Computed values

fluorinated α-Al2O3(0001), with 10.2 F per nm², reaction Al* + 3 F* + HCl(g) → Al vacancy + AlF2Cl(g) + HF(g) at a top Al atom (originally bonded to 3 F and 3 O), in a rebuilt form of the surface, 1.37 nm² cell | rev-vdW-DF2//r2SCAN+rVV10 (remark: r2SCAN+rVV10 missed its lab check on which materials etch; the surface has many rebuilt forms, and lower ones may exist) | energy of the overall reaction per atom removed 4.31 eV
bulk CaO (Fm-3m), etch reaction CaO(s) + 2 HCl(g) + CO(g) → CaCl2(CO)(g) + H2O(g) | r2SCAN+rVV10 | energy of the overall reaction per atom removed 0.55 eV
bare bixbyite-type Y$_{2}$O$_{3}$(111), reaction Y* + 3 CH3SH(g) → Y vacancy holding 3 H + Y(SCH3)3(g) at a top Y atom (originally bonded to 5 O), A = 1.94 nm² per surface cell | ωB97M-V//r2SCAN+rVV10 (remark: r2SCAN+rVV10 missed its lab check on which materials etch) | energy of the overall reaction per atom removed 2.67 eV
MgF$_{2}$ (bulk) (P42/mnm), etch reaction MgF2(s) + 2 iPrOH(g) → Mg(OiPr)2(g) + 2 HF(g) | r2SCAN+rVV10 | energy of the overall reaction per atom removed 5.70 eV
BaF$_{2}$ (bulk) (Fm-3m), etch reaction BaF2(s) + 2 CH3OH(g) → Ba(OCH3)2(g) + 2 HF(g) | r2SCAN+rVV10 | energy of the overall reaction per atom removed 5.56 eV
amorphous ZrF$_{4}$ model, reaction Zr* + 4 F* + 3 Zn(C2H5)2(g) → Zr vacancy + ZrF(C2H5)3(g) + 3 ZnF(C2H5)(g) at a top Zr atom (originally bonded to 6 F), A = 1.39 nm² per surface cell | rev-vdW-DF2//r2SCAN+rVV10 (remark: r2SCAN+rVV10 missed its lab check on which materials etch; one site of one small amorphous model) | energy of the overall reaction per atom removed 6.05 eV
AgCl(100) slab, reaction Ag* + Cl* + HI(g) → Ag vacancy + AgI(g) + HCl(g) at a top Ag atom (originally bonded to 4 Cl), A = 1.81 nm² per surface cell | HSE06-D3(BJ)//r2SCAN+rVV10 (remark: r2SCAN+rVV10 missed its lab check on which materials etch; the whole slab distorted, so it may not be the real surface) | energy of the overall reaction per atom removed 2.25 eV
amorphous HfOF2, reaction Hf* + 4 F* + 2 SiI4(g) → Hf vacancy + HfF2I2(g) + 2 SiFI3(g) at a top Hf atom (originally bonded to 6 F), 1.39 nm² cell | r2SCAN+rVV10 (remark: this method missed its lab check on which materials etch; one site of one small amorphous model) | energy of the overall reaction per atom removed 2.45 eV
NiF$_{2}$ (bulk) (P42/mnm), etch reaction NiF2(s) + 2 Hhfac(g) → Ni(hfac)2(g) + 2 HF(g) | r2SCAN+rVV10 (remark: a structure isn't fully relaxed; another spin state is close in energy) | energy of the overall reaction per atom removed 1.47 eV
SnF$_{4}$(001) slab, reaction Sn* + 4 F* + 4 NH3(g) → Sn vacancy + Sn(NH2)4(g) + 4 HF(g) at a top Sn atom (originally bonded to 6 F), A = 1.65 nm² per surface cell | rev-vdW-DF2//r2SCAN+rVV10 (remark: r2SCAN+rVV10 missed its lab check on which materials etch) | energy of the overall reaction per atom removed 5.36 eV
fluorinated rutile SnO$_{2}$(110) surface with F coverage of 9.3 nm⁻², reaction Sn* + 4 F* + 4 SiBr4(g) → Sn vacancy + SnBr4(g) + 4 SiFBr3(g) at a top Sn atom (originally bonded to 5 O and 1 F), A = 1.29 nm² per surface cell | ωB97M-V//r2SCAN+rVV10 (remark: r2SCAN+rVV10 missed its lab check on which materials etch; sensitive to the slab's thickness) | energy of the overall reaction per atom removed 1.60 eV
HfF$_{4}$(100) slab, reaction Hf* + 4 F* + 2 iPrOH(g) → Hf vacancy + HfF2(OiPr)2(g) + 2 HF(g) at a top Hf atom (originally bonded to 6 F), A = 1.52 nm² per surface cell | HSE06-D3(BJ)//r2SCAN+rVV10 (remark: r2SCAN+rVV10 missed its lab check on which materials etch) | energy of the overall reaction per atom removed 3.85 eV
CuCl$_{2}$ (bulk) (C2/m), etch reaction CuCl2(s) + Hdmae(g) → CuCl(dmae)(g) + HCl(g) (dmae = 2-dimethylaminoethoxide) | rev-vdW-DF2//r2SCAN+rVV10 (remark: only r2SCAN+rVV10 has a lab check's verdict) | energy of the overall reaction per atom removed 1.43 eV
NiO (bulk) (Fm-3m), etch reaction NiO(s) + 2 HCl(g) + NH3(g) → NiCl2(NH3)(g) + H2O(g) | r2SCAN+rVV10 | energy of the overall reaction per atom removed -0.21 eV
fluorinated monoclinic HfO2(-111), with 18.3 F per nm², reaction Hf* + 4 F* + NH3(g) → Hf vacancy + HfF3(NH2)(g) + HF(g) at a top Hf atom (originally bonded to 6 F; already out on the surface, 6.3 Å from its lattice site), in a rebuilt form of the surface, 1.31 nm² cell | r2SCAN+rVV10 (remark: this method missed its lab check on which materials etch; the surface has many rebuilt forms, and lower ones may exist; the surface is metastable, as it has a lower form) | energy of the overall reaction per atom removed 3.79 eV
CoCl$_{2}$(10$\bar{1}$4) with one added CoCl$_{2}$ unit, reaction Co* + 2 Cl* + C2H6(g) → CoCl(C2H5)(g) + HCl(g) at the added Co atom (originally bonded to 4 Cl), A = 1.49 nm² per surface cell | rev-vdW-DF2//r2SCAN+rVV10 (remark: r2SCAN+rVV10 missed its lab check on which materials etch; another spin state is close in energy; its electronic state is in doubt) | energy of the overall reaction per atom removed 3.12 eV
α-PdCl$_{2}$, (110) surface, reaction Pd* + 2 Cl* + 2 C2H6(g) → Pd vacancy + Pd(C2H5)2(g) + 2 HCl(g) at a top Pd atom (originally bonded to 4 Cl), A = 1.55 nm² per surface cell | r2SCAN+rVV10 (remark: this method missed its lab check on which materials etch) | energy of the overall reaction per atom removed 6.58 eV
β-PbF2(111), reaction Pb* + 2 F* + HCOOH(g) → Pb vacancy + PbF(HCOO)(g) + HF(g) at a top Pb atom (originally bonded to 7 F), 1.35 nm² cell | r2SCAN+rVV10 (remark: this method missed its lab check on which materials etch; may include a rearrangement of the surface; the vacancy's form may be peculiar to r2SCAN+rVV10) | energy of the overall reaction per atom removed 2.55 eV
GaF$_{3}$ (bulk) (R-3c), etch reaction GaF3(s) + 2 NMe3(g) → GaF3(NMe3)2(g) | HSE06-D3(BJ)//r2SCAN+rVV10 (remark: only r2SCAN+rVV10 has a lab check's verdict) | energy of the overall reaction per atom removed -0.32 eV
CdF$_{2}$ (bulk) (Fm-3m), etch reaction CdF2(s) + 2 H(Me2amd)(g) → Cd(Me2amd)2(g) + 2 HF(g) (Me2amd = N,N'-dimethylacetamidinate) | ωB97M-V//r2SCAN+rVV10 (remark: only r2SCAN+rVV10 has a lab check's verdict) | energy of the overall reaction per atom removed 3.06 eV
MgCl2(10-14), reaction Mg* + 2 Cl* + 2 CH3COOH(g) → Mg vacancy + Mg(CH3COO)2(g) + 2 HCl(g) at a top Mg atom (originally bonded to 5 Cl), 1.56 nm² cell | rev-vdW-DF2//r2SCAN+rVV10 (remark: r2SCAN+rVV10 missed its lab check on which materials etch) | energy of the overall reaction per atom removed 2.58 eV
ScF$_{3}$(100) surface at a six-coordinate site, reaction Sc* + 3 F* + CH3OH(g) → Sc vacancy + ScF2(OCH3)(g) + HF(g) at a top Sc atom (originally bonded to 6 F), A = 1.62 nm² per surface cell | HSE06-D3(BJ)//r2SCAN+rVV10 (remark: r2SCAN+rVV10 missed its lab check on which materials etch; includes a rearrangement of the surface; the vacancy's form may be peculiar to r2SCAN+rVV10) | energy of the overall reaction per atom removed 5.53 eV
LaF$_{3}$(0001) slab, reaction La* + 3 F* + NH3(g) → La vacancy + LaF2(NH2)(g) + HF(g) at a top La atom (originally bonded to 9 F), A = 1.33 nm² per surface cell | ωB97M-V//r2SCAN+rVV10 (remark: r2SCAN+rVV10 missed its lab check on which materials etch) | energy of the overall reaction per atom removed 8.03 eV
bulk AlF3 (R-3c), etch reaction AlF3(s) + 3 iPrOH(g) → Al(OiPr)3(g) + 3 HF(g) | r2SCAN+rVV10 | energy of the overall reaction per atom removed 4.92 eV
Ga$_{2}$O$_{3}$ (bulk) (C2/m), etch reaction 1/2 Ga2O3(s) + 3 HCl(g) + en(g) → GaCl3(en)(g) + 1.5 H2O(g) (en = ethylenediamine) | RPBE//r2SCAN+rVV10 (remark: only r2SCAN+rVV10 has a lab check's verdict) | energy of the overall reaction per atom removed -2.00 eV
CoF$_{2}$(110) slab, reaction Co* + 2 F* + 2 Hhfac(g) → Co vacancy + Co(hfac)2(g) + 2 HF(g) at a top Co atom (originally bonded to 5 F), A = 1.25 nm² per surface cell | RPBE//r2SCAN+rVV10 (remark: r2SCAN+rVV10 missed its lab check on which materials etch; another spin state is close in energy; its electronic state is in doubt) | energy of the overall reaction per atom removed 0.67 eV
unpassivated CuO(111) surface, reaction Cu* + 2 Hacnac(g) → Cu vacancy holding 2 H + Cu(acnac)2(g) (acnac = 4-iminopent-2-en-2-olate) at a top Cu atom (originally bonded to 3 O), A = 1.39 nm² per surface cell | RPBE//r2SCAN+rVV10 (remark: r2SCAN+rVV10 missed its lab check on which materials etch; another spin state is close in energy; its electronic state is in doubt; r2SCAN+rVV10 distorts this crystal's cell) | energy of the overall reaction per atom removed -0.53 eV
unpassivated Cr$_{2}$O$_{3}$(01$\bar{1}$2) surface, reaction Cr* + 3 CH3COOH(g) → Cr vacancy holding 3 H + Cr(CH3COO)3(g) at a top Cr atom (originally bonded to 5 O), A = 1.32 nm² per surface cell | rev-vdW-DF2//r2SCAN+rVV10 (remark: r2SCAN+rVV10 missed its lab check on which materials etch; the last uptake includes an O atom's return to its site) | energy of the overall reaction per atom removed -1.04 eV
CuI(110) slab, reaction Cu* + I* + 2 PMe3(g) → Cu vacancy + CuI(PMe3)2(g) at a top Cu atom (originally bonded to 3 I), A = 1.52 nm² per surface cell | rev-vdW-DF2//r2SCAN+rVV10 (remark: not checked against measurements; includes a rearrangement of the surface; the vacancy's form may be peculiar to r2SCAN+rVV10) | energy of the overall reaction per atom removed 0.08 eV
bixbyite-structure In$_{2}$O$_{3}$(111) fluorinated to 3.4 F per nm², reaction In* + 3 F* + 2 NMe3(g) → In vacancy + InF3(NMe3)2(g) at a top In atom (originally bonded to 3 O and 3 F), A = 1.78 nm² per surface cell | rev-vdW-DF2//r2SCAN+rVV10 (remark: not checked against measurements) | energy of the overall reaction per atom removed 2.71 eV
ZnF2(110), reaction Zn* + 2 F* + N2H4(g) → Zn vacancy + ZnF2(N2H4)(g) at a top Zn atom (originally bonded to 5 F), 1.65 nm² cell | ωB97M-V//r2SCAN+rVV10 (remark: not checked against measurements) | energy of the overall reaction per atom removed 2.81 eV
LaCl$_{3}$(10$\bar{1}$0) slab, reaction La* + 3 Cl* + 2 Htfac(g) → La vacancy + LaCl(tfac)2(g) + 2 HCl(g) (tfac = trifluoroacetylacetonate) at a top La atom (originally bonded to 8 Cl), A = 1.96 nm² per surface cell | rev-vdW-DF2//r2SCAN+rVV10 (remark: r2SCAN+rVV10 missed its lab check on which materials etch) | energy of the overall reaction per atom removed 3.66 eV